Calculated properties

r2SCAN shifted to the HSE06 gap predicts that hexagonal RbClF2 (P63/mmc) has a refractive index at long wavelengths of 1.48, an electronic permittivity of 2.18, a refractive index at 589 nm of 1.49, a birefringence at long wavelengths of 0.345, a birefringence at 589 nm of 0.371 and a Abbe number of 43. r2SCAN shifted to the HSE06 gap gives Sr2CaIrO6 (Fm-3m) a refractive index at long wavelengths of 2.35, an electronic permittivity of 5.53, a refractive index at 589 nm of 2.89, an onset of direct absorption at 1 per μm of 2.28 eV, a calculated onset above band gap of 0.77 eV and an onset of direct absorption at 10 per μm of 2.38 eV. r2SCAN+rVV10 shifted to the HSE06 gap gives C10H8N2O4S (P-1) a refractive index at long wavelengths of 1.87, an electronic permittivity of 3.51, a refractive index at 589 nm of 1.98, a birefringence at long wavelengths of 0.637, a birefringence at 589 nm of 0.799 and a Abbe number of 8.5. r2SCAN shifted to the HSE06 gap with spin–orbit coupling gives MgUB2O7 (Pbcm) a refractive index at long wavelengths of 1.72, an electronic permittivity of 2.97, a refractive index at 589 nm of 1.75, a birefringence at long wavelengths of 0.045, a birefringence at 589 nm of 0.037 and a Abbe number of 34. r2SCAN shifted to the HSE06 gap with spin–orbit coupling gives tetragonal K3IF8 (I4/mmm) a refractive index at long wavelengths of 1.62, an electronic permittivity of 2.62, a refractive index at 589 nm of 1.65, a birefringence at long wavelengths of 0.001, a birefringence at 589 nm of 0.001 and a Abbe number of 25. r2SCAN shifted to the HSE06 gap predicts that tetragonal magnesium zinc sulfide (MgZn3S4) (I-42m) has a refractive index at long wavelengths of 2.20, an electronic permittivity of 4.85, a refractive index at 589 nm of 2.28, a birefringence at long wavelengths of 0.000, a birefringence at 589 nm of 0.000 and a Abbe number of 21. r2SCAN shifted to the HSE06 gap gives Zn2Ti3O8 (P63mc) a refractive index at long wavelengths of 2.20, an electronic permittivity of 4.82, a refractive index at 589 nm of 2.27, a birefringence at long wavelengths of 0.197, a birefringence at 589 nm of 0.218 and a Abbe number of 22. r2SCAN+U shifted to the HSE06 gap predicts that monoclinic lithium nickel manganese oxide (Li5NiMn2O8) (C2/m) has a refractive index at long wavelengths of 2.25, an electronic permittivity of 5.07, a refractive index at 589 nm of 2.38, a birefringence at long wavelengths of 0.201, a birefringence at 589 nm of 0.246 and a Abbe number of 11. r2SCAN shifted to the HSE06 gap with spin–orbit coupling gives rhombohedral K2TlAsBr6 (R3) a refractive index at long wavelengths of 2.21, an electronic permittivity of 4.86, a refractive index at 589 nm of 2.51, a birefringence at long wavelengths of 0.023, a birefringence at 589 nm of 0.038 and an onset of direct absorption at 1 per μm of 1.96 eV. r2SCAN+U shifted to the HSE06 gap predicts that triclinic calcium iron oxide (Ca2Fe3O8) (P-1) has a refractive index at long wavelengths of 2.34, an electronic permittivity of 5.49, a refractive index at 589 nm of 2.59, a birefringence at long wavelengths of 0.635, a birefringence at 589 nm of 0.895 and an onset of direct absorption at 1 per μm of 2.54 eV. r2SCAN shifted to the HSE06 gap predicts that cubic sodium strontium technetium hydride (NaSr2TcH6) (Fm-3m) has a refractive index at long wavelengths of 2.16, an electronic permittivity of 4.68, a refractive index at 589 nm of 2.27, a Abbe number of 14, an onset of direct absorption at 1 per μm of 3.16 eV and a calculated onset above band gap of 0.41 eV. r2SCAN+rVV10 shifted to the HSE06 gap predicts that monoclinic mercury technetium chloride (Hg2TcCl8) (C2/m) has a refractive index at long wavelengths of 2.08, an electronic permittivity of 4.33, a refractive index at 589 nm of 2.21, a birefringence at long wavelengths of 0.104, a birefringence at 589 nm of 0.143 and an onset of direct absorption at 1 per μm of 2.63 eV. r2SCAN+U shifted to the HSE06 gap gives Sr2MnMoO6 (I4/m) a refractive index at long wavelengths of 2.30, an electronic permittivity of 5.29, a refractive index at 589 nm of 2.61, a birefringence at long wavelengths of 0.072, a birefringence at 589 nm of 0.260 and an onset of direct absorption at 1 per μm of 2.08 eV. r2SCAN shifted to the HSE06 gap predicts that monoclinic Li2EuGeSe3S (Cm) has a refractive index at long wavelengths of 2.29, an electronic permittivity of 5.25, a refractive index at 589 nm of 2.52, a birefringence at long wavelengths of 0.061, a birefringence at 589 nm of 0.090 and an onset of direct absorption at 1 per μm of 1.99 eV. r2SCAN+rVV10 shifted to the HSE06 gap gives tetragonal radium zirconium selenide (Ra2ZrSe4) (I4/mmm) a refractive index at long wavelengths of 2.72, an electronic permittivity of 7.37, a refractive index at 589 nm of 3.32, a birefringence at long wavelengths of 0.119, a birefringence at 589 nm of 0.149 and an onset of direct absorption at 1 per μm of 1.21 eV. r2SCAN+rVV10 shifted to the HSE06 gap predicts that triclinic C14H10O4N2 (P-1) has a refractive index at long wavelengths of 1.93, an electronic permittivity of 3.72, a refractive index at 589 nm of 2.05, a birefringence at long wavelengths of 0.816, a birefringence at 589 nm of 1.037 and an onset of direct absorption at 1 per μm of 3.27 eV. r2SCAN+U shifted to the HSE06 gap gives Mn3Cr2Ge3O12 garnet a refractive index at long wavelengths of 1.94, an electronic permittivity of 3.77, a refractive index at 589 nm of 1.98, a Abbe number of 36, an onset of direct absorption at 1 per μm of 4.55 eV and a calculated onset above band gap of 0.90 eV. r2SCAN shifted to the HSE06 gap predicts that monoclinic holmium technetium oxide (Ho5Tc2O12) (C2/m) has a refractive index at long wavelengths of 2.52, an electronic permittivity of 6.35, a refractive index at 589 nm of 2.06, a birefringence at long wavelengths of 0.815, a birefringence at 589 nm of 0.378 and an onset of direct absorption at 1 per μm of 1.32 eV. r2SCAN+U shifted to the HSE06 gap predicts that monoclinic LiMnP2O7 (C2) has a refractive index at long wavelengths of 1.76, an electronic permittivity of 3.10, a refractive index at 589 nm of 1.80, a birefringence at long wavelengths of 0.178, a birefringence at 589 nm of 0.223 and a Abbe number of 20. r2SCAN+rVV10 shifted to the HSE06 gap predicts that trigonal europium silver telluride (EuAg2Te2) (P-3m1) has a refractive index at long wavelengths of 2.85, an electronic permittivity of 8.14, a refractive index at 589 nm of 3.37, a birefringence at long wavelengths of 0.048, a birefringence at 589 nm of 0.307 and an onset of direct absorption at 1 per μm of 1.41 eV. r2SCAN shifted to the HSE06 gap gives orthorhombic Y6O5F8 (C222) a refractive index at long wavelengths of 1.71, an electronic permittivity of 2.92, a refractive index at 589 nm of 1.72, a birefringence at long wavelengths of 0.037, a birefringence at 589 nm of 0.040 and a Abbe number of 62. r2SCAN+rVV10 shifted to the HSE06 gap predicts that tetragonal Tl2AsCl5 (I4mm) has a refractive index at long wavelengths of 2.10, an electronic permittivity of 4.40, a refractive index at 589 nm of 2.18, a birefringence at long wavelengths of 0.144, a birefringence at 589 nm of 0.175 and a Abbe number of 19. r2SCAN+U shifted to the HSE06 gap predicts that ilmenite-type MgMnO3 has a refractive index at long wavelengths of 2.23, an electronic permittivity of 4.98, a refractive index at 589 nm of 2.33, a birefringence at long wavelengths of 0.101, a birefringence at 589 nm of 0.118 and a Abbe number of 16. r2SCAN+rVV10 shifted to the HSE06 gap predicts that triclinic C9H10NO12Pr (P-1) has a refractive index at long wavelengths of 1.73, an electronic permittivity of 2.99, a refractive index at 589 nm of 1.76, a birefringence at long wavelengths of 0.212, a birefringence at 589 nm of 0.239 and a Abbe number of 29.